First-principles data

Hf substituting for Au in TiAu4 (I4/m) (6.25% Hf) was studied in optB88-vdW, where its density of states within about 0.4 eV of the Fermi level equals 0.726 states/eV per atom.
The (110) surface of ScPdAuZn (F-43m) (11.3 Å film) was studied in HSE06, where its calculated band gap equals 0.00 eV.
Within r²SCAN, a neutral Ni monovacancy (V_Ni) in L21 MnNi2Sb (supercell size: 32 atoms) is found to have a density of states within about 0.4 eV of the Fermi level of 0.477 states/eV per atom, a spin polarisation near the Fermi level of -11.19 %, a net spin moment of the cell of 33.86 μB and a largest spin moment on one atom of 3.881 μB.
Within r²SCAN, La3Al2Ge4 (C2/m, monoclinic) is found to have a mean distance from La to its nearest neighbour of 3.123 Å.
Within LDA, a neutral Mg monovacancy (V_Mg) in half-Heusler MgCuSb (F-43m, cubic) (24-atom simulation cell, with respect to the elemental phases) (remark: doubtful: it includes the strain energy of another functional's geometry) is found to have a formation energy of 1.16 eV.
Within AM05, a (001) slab of PbO2 (Pnma, orthorhombic) (t_film = 8.5 Å) (remark: doubtful: the cells may differ in a second way, such as a distortion that only some of them made, so their differences needn't come from the stated change) is found to have a calculated smallest direct gap of 0.524 eV.
Within r²SCAN, Ge-site Al (Al_Ge) in GeSi5 (Pm, monoclinic) (on 1 of 8 sublattice sites) (remark: doubtful) is found to have a substitution energy of 0.57 eV.
The (100) surface of Ga5PSb4 (Imm2) (6.3 Å film) was studied in r²SCAN, where its ionization potential equals 4.98 eV.
Within HSE06, the (11-20) surface of MnHgTe2 (R-3m) (3.8 Å film) is found to have an ionization potential of 5.60 eV.
Within r²SCAN+rVV10, Ni-site Zn (Zn_Ni) (site 3 of 3) in Mn2Ni5Ge (Pbam, orthorhombic) (on 1 of 20 sublattice sites) (remark: doubtful: it includes the strain energy of another functional's geometry) is found to have a substitution energy of 0.25 eV.
Within r²SCAN, a (001) slab of Pt2Cu3 (P42/m, tetragonal) (t_film = 7.6 Å) is found to have a density of states within about 0.2 eV of the Fermi level of 0.695 states/eV per atom.
Sc5RhGa4 (P4/mmm) was studied in PBEsol, where its formation energy equals -0.72 eV per atom.
Within HSE06, a (010) slab of Sr2PtZn (P21/m, monoclinic) (t_film = 8.8 Å) is found to have a density of states within about 0.2 eV of the Fermi level of 0.344 states/eV per atom.
Within TASK, a neutral native Se interstitial (Se_i) in NaCrSe2 (P-3m1, trigonal) (supercell size: 36 atoms) is found to have a net spin moment of the cell of 27 μB and a largest spin moment on one atom of 3.488 μB.
A neutral Pt monovacancy (V_Pt) (site 3 of 4) in Pt2GeSi (Pmc21, orthorhombic) (32-atom simulation cell, with respect to the elemental phases) was studied in rev-vdW-DF2 (remark: doubtful: it includes the strain energy of another functional's geometry), where its formation energy equals 1.24 eV.
A (100) slab of Ca2ZnO3 (Immm, orthorhombic) (t_film = 9.7 Å) was studied in PBEsol, where its surface energy equals 1.44 J/m².
Within BEEF-vdW, a thin (10-10)-oriented layer of Nb2Co3Sn (thickness ≈ 9 Å, indices referred to the ordered cell, Ni substituted for the outermost Co) is found to have a density of states within about 0.2 eV of the Fermi level of 1.246 states/eV per atom.
Within optB88-vdW, a (110) slab of GaInAs2 (Pmc21, orthorhombic) (t_film = 3.6 Å) is found to have an electron affinity of 3.67 eV.
Within PBEsol, Ga substituting for In in Pd7In (Fm-3m) (1 in 4) is found to have a substitution energy of -0.17 eV.
Nb substituting for Zr (site 2 of 2) in ZrMoN2 (R-3) (1 in 12) was studied in PBEsol, where its density of states within about 0.4 eV of the Fermi level equals 0.320 states/eV per atom.
Mg2HgZn2Te5 (Imm2) was studied in LDA, where its calculated smallest direct gap equals 0.728 eV.
A two-dimensional crystal of V2Te3 (C2/m, monoclinic) (layer count 2) was studied in rVV10, where its density of states within about 0.2 eV of the Fermi level equals 0.692 states/eV per atom.
Within r²SCAN, a neutral Mg vacancy in Mg2CoAl3 (P63/mmc) (36-atom cell) is found to have a density of states within about 0.4 eV of the Fermi level of 0.512 states/eV per atom.
A (100) slab of ScNiSn (Pnma, orthorhombic) (t_film = 13.2 Å) was studied in LDA, where its density of states within about 0.2 eV of the Fermi level equals 0.635 states/eV per atom.